Computed values

Formula; Symmetry; Case; Method; Remark; Result; measured
Pd3Cu2Au3; Amm2, no. 38; -; rSCAN; doubtful: it includes the strain energy of another functional's geometry; energy of mixing from Pd3Cu5 and Pd3Au5 in the Cmmm structure -4.388 meV/atom; -
CuInGa4O8; F-43m, no. 216; neutral gallium vacancy defect, 28-atom supercell, elemental reference states; GGA-PBEsol; -; formation energy 5.17 eV; -
τ-MnAl; P4/mmm; Ta substituting for Mn, 1 in 16; GGA-PBEsol; -; "density of states within about 0.4 eV of the Fermi level 0.617 states/eV per atom; spin polarisation near the Fermi level -28.90 %; largest spin moment on one atom 2.539 μB"; -
Cu5Ge; R32, no. 155; neutral copper vacancy defect (next to 9 Cu and 3 Ge), copper-rich, 24 atoms/cell; PET-OMAD-S (machine-learned potential); -; formation energy 0.62 eV; -
HfV2WN2; P4mm, no. 99; (110) face, t_film = 8.7 Å; GGA-PBEsol; -; density of states within about 0.2 eV of the Fermi level 0.697 states/eV per atom; -
InGa2N2As; P3m1, no. 156; neutral gallium vacancy defect (next to 4 As), supercell of 48 atoms; GGA-PBEsol; doubtful; "net spin moment of the cell 0.333 μB; largest spin moment on one atom 0.048 μB"; -
CrPdAs; Pnma; (010) surface, 5.7 Å film; r2SCAN+rVV10; -; magnetic moment 1.17 μB/atom; -
Hf4Co7Ge6; Im-3m, no. 229; scandium on the hafnium site, 1 out of 8; HSE; -; density of states within about 0.4 eV of the Fermi level 0.382 states/eV per atom; -
SrCaAuAl; Amm2; -; SevenNet-0 (machine-learned potential); -; "shear modulus (Hill average) 10.34 GPa; Young's modulus (Hill average) 27.30 GPa; Poisson's ratio (Hill average) 0.320; longitudinal speed of sound in a polycrystal 2.816 km/s; transverse speed of sound in a polycrystal 1.449 km/s; elastic Debye temperature 156.1 K"; -
alpha-HoSF; -; (100) face, t_film = 3.7 Å; r²SCAN; -; magnetic moment 1.33 μB/atom; -
BaSrAu4; Immm; (100) surface, 7.1 Å film; r²SCAN; -; "mean distance to the nearest neighbour 2.935 Å; distance between the film's outermost nuclei 4.747 Å; shortest distance between two atoms 2.736 Å"; -
MgHg2ZnTe4; R3m; (11-20) surface, 6.8 Å film; HSE; -; electron affinity 3.61 eV; -
ordered Hg0.4Zn0.6Te; R3m, no. 160; (11-20) face, t_film = 8.8 Å; GGA-PBEsol; -; surface energy 0.22 J/m2; -
NaScS2; R-3m, no. 166; -; HSE; -; calculated smallest direct gap 3.685 eV; -
Sc4SnC2Sb; P-6m2, no. 187; -; r²SCAN; -; "lattice constant a 3.403 Å; lattice constant c 14.51 Å"; -
SbVO4; P2_1/c, no. 14; (001) face, t_film = 10.3 Å; HISS; "not the ground state; doubtful"; electron affinity 4.53 eV; -
IrNi; R-3m, no. 166; (10-10) face, t_film = 4.6 Å; r2SCAN+rVV10; -; work function 5.22 eV; -
YbCoO3; Pnma; (100) surface, 10.8 Å film; TASK; 4f levels left out; ionization potential 4.93 eV; -
Fe6SiSn2; P-62m, no. 189; -; WC; -; "density of states within about 0.4 eV of the Fermi level 0.863 states/eV per atom; spin polarisation near the Fermi level -70.49 %; largest spin moment on one atom 2.260 μB"; -
CdSnWO6; P4_2nm, no. 102; -; PET-OMAD-S (machine-learned potential); -; "shear modulus (Hill average) 61.94 GPa; Young's modulus (Hill average) 166.0 GPa; elastic constant C11 206.6 GPa; elastic constant C12 158.7 GPa; elastic constant C13 126.4 GPa; elastic constant C33 336.9 GPa"; -
HfZr2; P6/mmm; (10-10) surface, 4.3 Å film; r2SCAN+D3(BJ)-ATM; -; work function 3.40 eV; -
Cr23C6; Fm-3m, no. 225; -; LDA; -; formation energy -0.13 eV/atom; formation enthalpy -87.2 kcal/mol (298 K)
Ti4AuAsN2; P-6m2; (11-20) surface, 7.7 Å film; rev-vdW-DF2; doubtful: it includes the strain energy of another functional's geometry; surface energy 1.98 J/m2; -
CaYAuSn; F-43m, no. 216; -; PET-MAD-S 1.6 (machine-learned potential); -; formation energy -0.84 eV/atom; -
WP4; C2/c, no. 15; -; r2SCAN+SOC; -; volume 16.3 Å³/atom; -
Li3CeSb2; P-3m1, no. 164; -; GGA-PBEsol; -; largest spin moment on one atom 0.884 μB; -
Ba4Pd4LiAg3Zn4; R3m; -; HSE; -; "density of states within about 0.4 eV of the Fermi level 0.369 states/eV per atom; energy of mixing from BaPdAgZn and BaPdLiZn in the R3m structure -6.757 meV/atom"; -
melilite-type Ba2CuGe2O7; -; -; vdW-DF2; -; largest spin moment on one atom 0.612 μB; -
In2AlP3; Cmc21; (110) surface, 11.9 Å film; r²SCAN; -; ionization potential 5.64 eV; -
NbTi2SiC4; P3m1, no. 156; -; GGA-PBEsol; -; "density of states within about 0.2 eV of the Fermi level 0.454 states/eV per atom; shear modulus (Hill average) 64.94 GPa; Young's modulus (Hill average) 174.5 GPa; elastic constant C11 292.5 GPa; elastic constant C12 132.9 GPa; elastic constant C13 126.4 GPa"; -
B2 YAl; -; -; MACE-MPA-0 (machine-learned potential); -; volume 23.9 Å³/atom; -
KBaVF6; P3m1, no. 156; neutral copper interstitial defect, 27-atom supercell, elemental reference states; GAM; doubtful: it includes the strain energy of another functional's geometry; formation energy 3.05 eV; -